First-principles data

gallium zinc oxide (amorphous, 5 Ga per 1 Zn), O atom (bonded to 4 Ga at 1.90 to 2.17 Å), defect-free, melt-quenched sample 1 | r2SCAN with semicore states (remark: such values missed their lab check; a learned potential made the glass) | C_Q(¹⁷O) 2.71 MHz
SnO2:Cl (P42/mnm, 3.12% of the O sublattice, [Cl] = 1.7×10²¹ cm⁻³), periodically arranged neutral dopants, cell fixed to the undoped r2SCAN one, site point group mm2, spin-orbit interaction omitted | LAK on r2SCAN geometries (remark: the same calculation in HSE06 missed its lab check; another form is close in energy, and other methods may prefer it) | EF − EV 3.699 eV | increase in the optical absorption threshold energy 1.747 eV | m*e,opt 0.470 m_e | bare plasma frequency ωp 2.25 eV
Ru(CO) adsorbed on Ru(10-15) | rev-vdW-DF2 | net QTAIM charge on the adsorbate -0.33 e | ΔΦ upon adsorption (1 adsorbate per 1.35 nm²) 0.28 eV | maximum harmonic vibrational wavenumber of the adsorbate 1729 cm-1
normal spinel Al2MgO4, As interstitial defect | r²SCAN (remark: the spin is unsure; a lower state may be missing; the guest may have taken a host atom's site) | number of unpaired electrons (q = -3) 0.0
atomic I adsorbed on Al/Ni-terminated NiAl(110) precovered with 4.3 I per nm², slab cell with a surface area of 0.94 nm² | rev-vdW-DF2 | minimum adsorbate–surface I–Ni distance 2.68 Å | minimum adsorbate–surface I–Al distance 2.82 Å
2H-WS2 [P63/mmc], interstitial H next to interstitial H, 2H polytype, at the measured lattice, charge 0, C2h symmetry, local vibrational mode: the 4th highest of 5, mainly a rattling of the whole H2 molecule | r²SCAN | deuterium isotope shift of the vibrational frequency in the harmonic approximation (both defect H atoms replaced by D) -159.5 cm-1 | ratio of harmonic wavenumbers before and after replacing both H atoms in the defect with deuterium 1.321
the gas-phase protolysis SiH2Cl2 + CH3OH → SiHCl2OCH3 + H2 | CCSD(T)//ωB97X-D3(BJ) (remark: the same calculation in ωB97M-V missed its lab check on activation energies) | enthalpy barrier at 298 K with respect to the free reactants on the singlet potential energy surface 116.5 kJ/mol
elementary step CH3CNCH* → CH3CNC* + H* on the Ni-terminated (100) surface of δ-Ni2Si (axes b < a < c) | optB88-vdW//rev-vdW-DF2 (remark: not checked against measurements) | surface reaction energy ΔE, each adsorbate in its own cell 0.36 eV
Sc substituting for Al at the metastable form of the coincidence interface of Al3Sc(111) with N-terminated wurtzite AlN(000-1), one antisite atom per 1.16 nm², matched at 4:13 surface cells, rotated by 13.9°, AlN strained by 3.2% and 3.2% | RPBE (remark: the same calculation in r2SCAN missed its lab check; an idealized interface, with no sites tried inside the AlN; the clean interface may be only metastable; the fracture surfaces are metastable; a lower, rearranged form isn't counted; the conductor would break within itself first; includes a transfer of charge that parted faces wouldn't have) | Rice–Wang ΔW_sep per antisite atom, antisite on the AlN fracture surface (negative = embrittling) -2.75 eV
tetragonal (P42/nmc) ZrO2 doped with 6.25 at.% Si (cation basis), on a (111) polar-phase template at +1% epitaxial strain, in its own energetically favored orientation, one Zr30Si2O64 quasirandom configuration | HSE06 on r2SCAN+rVV10 geometries (remark: not checked against measurements; the polar phase is strongly distorted; the tetragonal cell is distorted, and is tetragonal only on average) | HOMO offset relative to the polar Pca2_1 film, with levels aligned at the anions -0.15 eV | ΔEC relative to the polar Pca21 film (aligned at the anions) 0.18 eV
Ni-decorated Σ5 (310)[001] symmetric tilt grain boundary in bcc Mo, substitutional solute on the Mo site, 6.37 atoms nm⁻² | PBEsol + Landauer transport (remark: the same calculation in r2SCAN missed its lab check on pure metals' clean boundaries; the solute changed the boundary's structure) | ΔRA relative to the clean boundary 0.223 fΩ m² | specific resistance 0.859 fΩ m² | R̄ 52.1 % | Landauer conductance divided by cross-sectional area 0.6065 ×10¹⁵ S/m²
α-quartz GeO2 [P3121], N migration by the interstitial mechanism, path: the lowest for long-range travel, charge -1 | GGA-PBEsol (remark: not checked against measurements) | diffusion barrier 1.65 eV
amorphous SiO2 with 4.1 OH/nm², RuO4 adsorbed on a full inhibitor layer of trimethoxy(propyl)silane (bound by Si(nPr)(OMe)3 + H* → SiC5H13O2* + CH4O; 2.8 per nm²), less one molecule per cell,, 1.45 nm² slab cell, gas phase at 10 Pa | transition-state theory on HSE06-D3(BJ)//r2SCAN+rVV10 (remark: not checked against measurements; one patch of a glass that a learned potential made; the slab has a lower form; with estimated vibrations) | log10 of the fractional coverage of physisorbed or chemisorbed intact molecules in equilibrium with the gas at 250 °C, not counting reactions -5.6
amorphous SiOCN with 11% H (modelled as Si40O40N18C10H14), reaction Si-N + NH3 → Si-NH2 + H-N of one molecule with one Si-N bond, at one 1.77 Å bond picked as typical, with the attacked Si bonded to 1 O, 2 N and 1 C, and the leaving N to 3 Si at angles of 107° and 122° to the bond | r2SCAN+rVV10 (remark: barely checked against measurements; the glass is a bond-switching model; probably about 0.2 eV too low, to judge by coupled cluster on molecules; leaves out any barrier to the bond's final parting) | relative TS energy ΔETS (w.r.t. the gas-phase reactant and guest-free glass) 3.53 eV
amorphous Al2O3 with 7.2 OH/nm², reaction [C5H7O2]* + MoO2Cl2 → Cl* + [C5H7O2]MoO2Cl* at a full inhibitor layer of acetylacetone (enol) (bound by Hacac + OH* → C5H7O2* + H2O; 3.6 per nm²), 1.11 nm² slab cell, gas phase at 10 Pa | transition-state theory on r2SCAN+rVV10 (remark: not checked against measurements; from a constrained structure, not a true saddle; one patch of a glass that a learned potential made; the slab has a lower form; with estimated vibrations) | log10 of the frequency factor for reaction of the adsorbed molecule in s⁻¹ at 400 °C 12.1 | log10 of the forward rate constant from the adsorbed state (s⁻¹) at 400 °C 3.9
gaseous MoO2ClBr, name: bromochlorodioxomolybdenum | ωB97M-V without VV10//ωB97X-D3(BJ) | dipole moment 1.17 D
polar dissociation of an isolated PH2(NH2) molecule to PH(NH2)⁺ and H⁻ by electron impact | ωB97M-V//ωB97X-D3(BJ) (remark: not checked against measurements) | thermodynamic energy threshold E_thr at 0 K 9.71 eV
Si2Ti [Fddd], vacant Ti site, a < b < c axis setting | RPBE + transition-state theory with r2SCAN vibrations (remark: the same calculation in r2SCAN missed its lab check on diffusion in compounds) | log10 Dd ∥ c (defect diffusivity in cm²/s, T = 300 °C) -31.5
AsCl2⁻ + Br dissociation channel of electron attachment to an isolated AsCl2Br molecule | r2SCAN-D4//ωB97X-D3(BJ) (remark: not checked against measurements; a ground state's spin is unsure) | thermodynamic energy threshold E_thr at 0 K 1.03 eV
wurtzite-structure AlN with 8.33% of its cation sites occupied by In, 0 GPa, Al44In4N48 quasirandom supercell, single configuration | HSE (remark: the same calculation in r2SCAN+rVV10 missed its lab check) | optical dielectric constant normal to the c-axis 4.30 | ε∞ (E ∥ c) 4.47
low-density a-InGaZnO4 model with ρ = 4.75 g·cm⁻³, O vacancy (charge +1; the missing O was bonded to 2 Ga and 1 Zn; nearest metals Ga at 1.7 Å, Ga at 1.9 Å, Zn at 2.3 Å, Ga at 3.6 Å and In at 3.8 Å) | HSE06 on r2SCAN geometries (remark: not checked against measurements; a learned potential made the glass; this form is never the stable one in HSE06) | rms EPR linewidth ΔB_rms (whole pattern, In, Ga and H hyperfine structure) 53.1 mT | rms EPR linewidth ΔB_rms (whole pattern, In, Ga and H hyperfine structure, top-contributing nucleus left out) 32.0 mT | spin participation ratio (as a fraction of a cell of about 170 atoms) 0.050
Σ9 (111)/(-1-15)[1-10] asymmetric tilt grain boundary in rock-salt TiC | r²SCAN | minimum C-C distance 1.39 Å | nearest-neighbour C–Ti spacing (minimum) 1.98 Å | minimum Ti-Ti distance 2.82 Å
wurtzite-structure Al0.75Sc0.25N with 8.33% of its cation sites occupied by B, ε = +2% (biaxial), (0001) film, Al32Sc12B4N48 SQS supercell, collective wurtzite-to-wurtzite inversion via the layered-hexagonal geometry | GGA-PBEsol (remark: not checked against measurements) | ferroelectric switching barrier 108.9 meV per formula unit | energy of the switched state referenced to the as-built state, dopants staying on the same sites 5.4 meV per formula unit
amorphous In-Ga-Zn oxide (In:Ga:Zn = 2:1:2), O atom (bonded to 1 In, 1 Ga and 2 Zn; 2.82 Å from the defect) at an O vacancy (charge +2; the missing O was bonded to 2 In and 1 Zn; nearest metals In at 2.3 Å, In at 2.4 Å, Zn at 2.8 Å, In at 2.8 Å and In at 3.1 Å) | LAK on r2SCAN geometries (remark: such values missed their lab check; a learned potential made the glass) | C_Q(¹⁷O) 2.32 MHz
Ge(111) with a single hydrogen atom chemisorbed on each first-layer germanium atom, etch step (*Ge)3GeF + HF(g) → (*Ge)2GeF2 + *GeH (HF breaking the Ge-Ge back bond), A_cell = 1.25 nm² | r2SCAN+rVV10 | change in outward dipole moment per cell from the initial surface to the transition state -0.06 e Å | Hirshfeld charge on the reacting F atom at the transition state -0.14 e | Hirshfeld charge on the reacting H atom at the transition state 0.04 e | change Δp in the outward component of the cell's electric dipole moment from the starting surface to the final state with products adsorbed -0.13 e Å
hydrogen-passivated (2×1) reconstruction of the silicon (001) surface, outside the reaction site, reaction GeH4(g) → GeH3* + H* (dissociative adsorption) at the two atoms of one dimer (bare Ge and bare Ge), in-plane supercell area 2.36 nm² | RPBE//r2SCAN+rVV10 (remark: not checked against measurements) | adsorption energy before reaction, E(adsorbed) − E(separated) 0.05 eV | overall reaction energy, from the separated reactants to the product -1.25 eV
amorphous 1:3:2 indium-gallium-zinc oxide, Zn atom (bonded to 4 O; 3.32 Å from the defect) at an O vacancy (charge 0; the missing O was bonded to 1 In and 2 Ga; nearest metals Ga at 1.5 Å, Ga at 1.6 Å, In at 2.7 Å, Zn at 3.3 Å and In at 3.5 Å) | LAK on r2SCAN geometries (remark: such values missed their lab check; a learned potential made the glass) | ⁶⁷Zn NQCC (C_Q) 12.3 MHz
ordered GeSe0.75S0.25 [P-1], Cl interstitial defect, atomically ordered alloy, each species in equilibrium with its pure elemental phase | HSE (remark: a lower state may be missing; not checked against measurements) | midgap formation energy 0.32 eV | equilibrium charge state for a mid-gap Fermi level -1 e | energy of formation for net charge +1 with the electron chemical potential at the VBM -0.23 eV | energy of formation for net charge -1 with the electron chemical potential at the VBM 1.05 eV
rhombohedral LiNbO3 [R3c], Ru interstitial defect | DD-RSH-CAM (remark: a lower state may be missing; the guest may have taken a host atom's site; this method missed its lab check on levels) | ZPL energy for hole capture by the +3 charge state 3.31 eV | dFC (hole capture, initial charge state +3) 1.09 eV | mean phonon energy ħω for hole capture at q = +3 72 meV | lower limit of the Huang-Rhys parameter for hole capture at q = +3 15.1 | classical barrier for nonradiative hole capture in charge state +3 1.14 eV | peak emission energy Eem for hole capture at charge +3 (if radiative) 2.23 eV
additional O atom in a-W2C, mean of the per-cell values | r2SCAN on a learned potential's geometries (remark: an unconverged hop may be higher; a learned potential made the glass) | mean hop length along the easiest endless path 1.4 Å
180° DW on (21-30) in wurtzite-type Ga0.870Sc0.130N, IDB* inversion domain boundary, kinks every 2½ unit cells, wall step by motion of these kinks, one realization of random disorder on 216 sites | r2SCAN+rVV10 (remark: not checked against measurements) | DW energy 314 mJ/m²
diamond cubic Si, defect pair of a single vacancy and a substitutional Ga atom, charge 0, spin 1/2, about Cs symmetry, nucleus: Si with 4 Si at 2.36 Å, 5.92 Å from the atom with the most spin | r2SCAN on HSE06 geometries | net unpaired spin inside the atomic Voronoi polyhedron 0.013 electrons